DFT results

Calculations on a neutral Zn-on-Rh antisite defect in monoclinic RhCu₂Zn₅ in #12 (32-atom cell) with HSE12 yield a mean density of states in a window of roughly ±0.4 eV centred on EF of 0.221 states/eV per atom. Calculations on cubic TlAt (001) in #225 (3.5 Å film) with HISS yield an ionization potential (IP) of 5.70 eV. Calculations on orthorhombic Ag₂HgGeS₂Se₂ in #42 with HSE06 yield a lattice constant a of 8.065 angstrom, a unit-cell parameter b of 8.267 angstrom, a unit cell dimension c of 12.01 angstrom, a calculated density of 5.897 g/cc, a nearest-neighbor distance averaged over all atoms of 2.400 angstrom and a min. internuclear distance of 2.240 angstrom. With r2SCAN+rVV10, we obtain for a neutral Li vacancy (3-fold site) in rhombohedral Li₂MgCoF₆ in #146 (40-atom cell) a total spin moment per cell of 13 μB and a maximum atom-resolved spin moment of 2.874 μB. Calculations on tetragonal TlGaSe₂ (100) in #140 (8.0 Å film) with LDA yield a calculated band gap of 0.78 eV. When bulk TlGaSe2 (C2/c) is measured, the band gap is 1.93 eV (indirect). With mBJ, we obtain for orthorhombic CsKMg₂SbAs in #44 an average electron effective mass of 0.37 m_0. Calculations on tetragonal Cs₂InCrI₂Cl₄ in #139 with MACE-MPA-0 (machine-learned potential) yield a highest Gamma-point phonon wavenumber of the calculated cell of 260.4 1/cm. Calculations on orthorhombic SrCa₂Te₃ (001) in #71 (6.8 Å film) with r2SCAN+D3(BJ) yield an ionization potential (IP) of 4.18 eV. With LDA, we obtain for L10 CoNi in #123 an atomic volume of 10.0 Å³/atom. Calculations on Br at the Te position (site 2 of 2) in monoclinic Sn₆S₂SeTe₃ in #12 (1 in 9) with r2SCAN yield a calculated highest occupied to lowest unoccupied eigenvalue gap of 0.000 eV. With PBEsol, we obtain for cubic TiMnIrSn (110) in #216 (6.5 Å film) (remark: doubtful) a surface energy γ of 1.77 J/m2. With HSE06, we obtain for a neutral Ga vacancy (site 2 of 4) in tetragonal Y₂AgGa₉ in #123 (24-atom cell, from the pure elements) (remark: doubtful: it includes the strain energy of another functional's geometry) a formation enthalpy of 1.18 eV. Calculations on As substituting for N in MgZr3N in Pm-3m (1 in 8) with HSE06 yield a mean density of states in a window of roughly ±0.4 eV centred on EF of 0.456 states/eV per atom. With r2SCAN+D3(BJ), we obtain for Sn at the Ga position (next to 1 In and 3 Se) in hexagonal ordered In₀.₅Ga₀.₅Se in #187 (1 in 12) a lattice constant a of 3.912 angstrom, a unit cell dimension c of 32.96 angstrom, a mean distance between the dopant and its 4 nearest neighbours of 2.774 angstrom and a lattice volume change on a per-atom basis of 1.328 %. With BEEF-vdW, we obtain for a neutral W vacancy (next to 5 S and 1 Se) in monoclinic W₂V₂S₇Se in #8 (24-atom cell, from the pure elements) (remark: doubtful: it includes the strain energy of another functional's geometry) a formation enthalpy of 5.24 eV. Calculations on a nanosheet of triclinic ScSe₂ in #2 (2 layers) with SCAN+rVV10 yield an E_vac − E_CBM of 4.64 eV.